DFT results

r2SCAN+rVV10 predicts that a Si atom (in C6H15O3Si; bonded to 3 O, and to O of the surface) of reacted Si(OEt)4 (split into C6H15O3Si (on O) and C2H5O (on Si)) on dried non-crystalline SiO<sub>2</sub> with strained, surface-exposed Si and free OH at an areal density of 1.4 nm⁻² (adsorbed at an areal density of 0.69/nm²) (remark: one small patch, and a learned potential made the glass; the surface is metastable, as it has a lower form; other products may be lower) has a shortest bond length Si-O of 1.62 Å, a longest bond length Si-O of 1.63 Å, a bond length Si-O (to the surface) of 1.64 Å and a height above the adsorbate-free surface's top heavy atom of 0.9 Å. HSE06 (partly with r2SCAN force constants) + T-matrix and Boltzmann transport predicts that a gold dopant on a gallium site (AuGa) in indium gallium zinc oxide (ZnInGaO<sub>4</sub>) (#160) (ordered structure, neutral defects at 1 × 10²⁰ cm⁻³, 300 K, RTA) (remark: the same calculation in r2SCAN missed its lab check; the real, disordered material conducts heat much less well) has a phonon frequency (below which 50% of the heat is carried) of 1.3 THz and a phonon mean free path (below which 50% of the heat is carried) of 210 nm. DD-r2SCAN predicts that interstitial C in monoclinic HfO2 (P21/c) (net spin 0 μB at charge 0 and 1 μB at charge -1, in a metastable form at charge 0) (remark: one charge is never the lowest (negative U)) has a transition level above valence band (0/-1) of 4.13 eV and a transition level below conduction band (0/-1) of 2.45 eV. rev-vdW-DF2 gives a single substitutional I impurity in the surface plane of Ru(0001) (I moves off-site on relaxation) (remark: this method missed its lab check on pure metals) a substitution energy (I taken from gaseous HI minus ½ H2, Ru returned to solid Ru) of -1.11 eV and a segregation energy (from the like site 4.2 Å deep, negative if this site is favored) of -4.69 eV.